First-principles data

rev-vdW-DF2 on r2SCAN+rVV10 geometries predicts that one N2 molecule in Nb2O5 in the amorphous state (at one cell's bottleneck, in a ring of 7 Nb and 7 O atoms, centred 2 Å from the nearest atom of the undisturbed glass, closest contact N to O 2.38 Å) (remark: not checked against measurements; a learned potential made the glass; bonds of the glass change; a lower path may be missing; the energy may include a settling of the glass) has an E_a for diffusion (highest transition state on the easiest route through the glass vs. the most stable site) of 2.61 eV.
r2SCAN on r2SCAN+rVV10 geometries gives one CO molecule in amorphous GeSe2 (at one cell's bottleneck, centred 2.44 Å from the nearest atom of the undisturbed glass, closest contact C to Se 2.56 Å) (remark: not checked against measurements; a learned potential made the glass; a lower path may be missing; counted from a lower form of the glass) an E_a for diffusion (highest transition state on the easiest route through the glass vs. the most stable site) of 1.11 eV.
PBE0-D3(BJ) on r2SCAN+rVV10 geometries gives one Ne atom in LaAlO3 in the amorphous state (at one cell's bottleneck, in a ring of 1 Al, 3 La and 4 O atoms, centred 1.68 Å from the nearest atom of the undisturbed glass, closest contact Ne to O 2.40 Å) (remark: not checked against measurements; a learned potential made the glass; bonds of the glass change; a structure isn't fully relaxed; a lower site may be missing) an E_a for diffusion (highest transition state on the easiest route through the glass vs. the most stable site) of 1.22 eV.
PBE0-D3(BJ) on r2SCAN+rVV10 geometries gives one Ne atom in La2Si2O7 in the amorphous state (diffusion bottleneck in a single cell, its center 1.87 Å from the closest atom of the guest-free glass, closest contact d(Ne–O) = 2.37 Å) (remark: not checked against measurements; a learned potential made the glass; bonds of the glass change; the gas only turns or shifts at the saddle; counted from a lower form of the glass; a structure isn't fully relaxed; the top is approximate, as no saddle converged) an E_a for diffusion (highest transition state on the easiest route through the glass vs. the most stable site) of 1.47 eV.